First-principles data

Q: What does rev-vdW-DF2 give for solid Re(C5H4NO)(CO)4 (C5H4NO has SMILES [O-]C=C1C=CC=N1) (P21/c phase, molecular solid, 4 formula units in each primitive cell)?
A: The mean Re-C bond length is 1.968 Å, the mean Re-O bond length is 2.172 Å, the mean Re-N bond length is 2.151 Å, the min. intermol. O-H dist. is 2.42 Å, the min. intermol. O-C dist. is 3.12 Å and the intermolecular d_min(C···C) is 3.43 Å.